Simulation summary

Within PET-OMat-S (machine-learned potential), the (001) surface of SrCuSn2 [Cmcm] (9.0 Å film) is found to have a surface energy of 0.61 J/m^2. A neutral Mn monovacancy (V$_\text{Mn}$) in a sheet of RhMn$_{3}$Te$_{8}$ (rhodium manganese telluride) (36-atom cell, from the pure elements) was studied in HSE06 (remark: doubtful: it includes the strain energy of another functional's geometry), where its ΔE$_{f}$ equals 2.75 eV.